Computed values

With HSE06, we obtain for the (0 1 0) surface plane of molybdenum trioxide (Pc) (O-terminated, with MoO beneath, from the bulk band edges) an ionization energy of 9.49 eV. When MoO3 (Pnma) is measured, the ionisation energy is 9.5 eV.
Calculations on the (1 1 0) surface plane of Sr2MnTe2F2 (P-4m2) (MnF2-terminated, with Sr2Te2 beneath, from the bulk band edges) with HSE06 yield an ionization energy of 6.72 eV.
Calculations on the (0 0 1) surface plane of Rb2ZnH4 (Pnma) (Rb-terminated, with 2 H beneath, from the bulk band edges) with HSE06 yield an ionization energy of 4.81 eV.
With r2SCAN, we obtain for the (0 0 1) surface plane of SrMgO2 (Pnma) (O-terminated, with SrMg beneath, from the bulk band edges) an ionization energy of 6.17 eV.
Calculations on the (0 0 1) surface plane of Bi4MnS7 (C2/m) (S-terminated, with Bi beneath, from the bulk band edges) with r2SCAN yield an ionization energy of 4.89 eV.
Calculations on the (1 0 1) surface plane of Sr2Cu2CoO2Se2 (I4/mmm) (Se-terminated, with Cu beneath, from the bulk band edges) with r2SCAN yield an ionization energy of 4.15 eV.
Calculations on the (1 5 0) surface plane of PZT 20/80 (Cmm2) (ZrTi4O10-terminated, with Pb5O5 beneath, from the bulk band edges) with r2SCAN yield an ionization energy of 5.55 eV.
Calculations on the (10-11) surface plane of Ba3Y2WO9 (P-3m1) (Y-terminated, with 2 O beneath, from the bulk band edges) with r2SCAN yield an ionization energy of 3.86 eV.
With r2SCAN, we obtain for the (1 1 0) surface plane of GeSiS4 (I-4) (terminated by half a layer of Ge, with S beneath, from the bulk band edges) an ionization energy of 6.75 eV.
Calculations on the (103) surface of AgBS2 (I-42d) (ending in half a plane of S over Ag, from the bulk band edges) with r2SCAN yield an ionization energy of 5.97 eV.
Calculations on the (1 1 0) surface plane of La3NbO7 (C222_1) (O-terminated, with 2 O beneath, from the bulk band edges) with r2SCAN yield an ionization energy of 5.85 eV.
With HSE06, we obtain for the (1 0 -1) surface plane of C3H4KN7O (P2_1) (terminated by half a layer of H, with CN2 beneath, from the bulk band edges) an ionization energy of 6.82 eV.